Within BLYP, NaNO2 in Imm2 (remark: the highest of several in any direction) is found to have a LO phonon frequency at Γ of 1284 cm-1.